Simulation summary

compound, space group, system, theory, result
tetragonal Ag5Au3, I-4m2, -, HISS, DOS near EF (about ±0.2 eV) 0.196 states/eV per atom
tetragonal GaZnPdRh(110) surface, P4mm, 10.7 Å thin film, HSE12, DOS near EF (about ±0.2 eV) 0.254 states/eV per atom
tetragonal CuIr8(110) surface, I4/mmm, 11.4 Å thin film, DFT-PBEsol, DOS near EF (about ±0.2 eV) 1.292 states/eV per atom
orthorhombic Y3C, Immm, -, DFT (r2SCAN), DOS near EF (about ±0.2 eV) 1.143 states/eV per atom; mean magnitude of the group velocity on the Fermi surface 2.141 10⁵ m/s